- amorphous InGaZnO4, O atom (bonded to 2 In and 2 Zn; 3.85 Å from the defect) at an O vacancy with one H 2.7 Å away (charge -1; as H on metal; the missing O was bonded to 1 In and 2 Zn; the metals nearest to the vacant site are Zn at 1.2 Å, Zn at 1.8 Å, In at 2.3 Å, Ga at 2.9 Å and Ga at 2.9 Å): DFT (r2SCAN) (remark: such values missed their lab check; a learned potential made the glass; metals trap two of the electrons, and in HSE06 such forms are almost never as stable as charge +1) quadrupole coupling C_Q of ¹⁷O 3.49 MHz, field-gradient asymmetry η 0.32
- alpha-quartz SiO2 in P3221, Bi on Si's site, charge 0, spin 1/2, about C1 symmetry, nucleus: Si with 4 O at 1.60 to 1.62 Å, 4.27 Å from the atom with the most spin: r2SCAN on HSE06 geometries net spin on the atom (in its Voronoi cell) 0.004 electrons
- fluorinated (001) surface of monoclinic HfO2 with a bridging F coverage of 7.6 nm⁻², surface Hf atom (bonded to 4 O and 2 F, and to F of the adsorbate; 1.1 Å below the adsorbate-free surface's top heavy atom) beside intact adsorbed CF4, adsorbate coverage of 0.95 per nm²: r2SCAN ΔSCF on r2SCAN+rVV10 geometries (remark: its lab check passed, but had no case like this; one of several forms of this termination; the surface is metastable, as it has a lower form; less sure for a transition metal in a compound) core-level Hf 4f7/2 binding-energy shift (relative to the substrate's own line) 0.23 eV, initial-state part of the Hf 4f7/2 shift (relative to the substrate's own line) -0.10 eV, final-state (screening) part of the Hf 4f7/2 shift (relative to the substrate's own line) 0.33 eV
- TS3, aqueous H2O2 attack on the Y-O bond of YCl2(H2O)-OY(OH)2(H2O) (Y2O3 cluster), O-O bond of H2O2 retained, 3 further explicit waters, etchant at 1 mol/L, a path on which the metal first binds the new group; at this point: Y-O breaks and H transfer: B3LYP-D4/C-PCM Y-O distance (bond to the leaving group) 2.645 Å, magnitude of the imaginary frequency 696 cm-1
- In at the Mo(110)/TiN(111) coincidence interface with N-terminated TiN, 1 solute per 0.98 nm², 14:13 surface unit cell match, twist angle 0.8°, TiN strain 0.2% and -2.7%: DFT (r2SCAN) (remark: not checked against measurements; an idealized interface, with no sites tried inside the TiN; the fracture surfaces are metastable) free-surface segregation energy from a substitutional site in bulk Mo (negative if bound) (solute on the TiN fracture surface) -2.52 eV
- beta-Si3N4 in P63/m, C on Si's site, net spin 1 μB at charge -1 and 0 μB at charge -2: DD-r2SCAN (remark: one charge is never the lowest (negative U)) transition level above valence band (-1/-2) 4.89 eV, transition level below conduction band (-1/-2) 2.06 eV
- wurtzite AlN in No. 186, (V_Al + Zn_Al) complex, charge 0, spin 1, about Cs symmetry, nucleus: N with 2 Al at 1.85 Å and 1 Zn at 1.98 Å, 3.51 Å from the atom with the most spin: hybrid DFT (HSE06) (remark: the ground state is unsure; may be spin-contaminated) principal ¹⁴N hyperfine value (smallest in size) 6.99 MHz, principal ¹⁴N hyperfine value (middle in size) 7.30 MHz, principal ¹⁴N hyperfine value (largest in size) -45.8 MHz, core-polarization part of the isotropic ¹⁴N hyperfine coupling 17.4 MHz
- amorphous In-Ga-Zn-O (In:Ga:Zn = 1:4:1), In atom (with a share of the trapped electrons; neighbours O at 2.19 and 2.22 Å; nearest metal Ga at 3.28 Å; 2.49 Å from the defect) at an O vacancy holding one H (charge -1; as H on metal; the missing O was bonded to 1 In and 2 Ga; nearest metals Ga at 1.8 Å, Ga at 2.0 Å, In at 2.5 Å, Zn at 3.3 Å and Ga at 3.4 Å): HSE06 on r2SCAN geometries (remark: such values missed their lab check, which had only other elements; a learned potential made the glass; it may ionize in a larger cell; metals trap two of the electrons, and in HSE06 such forms are almost never as stable as charge +1) quadrupole coupling C_Q of ¹¹⁵In 333 MHz, field-gradient asymmetry η 0.66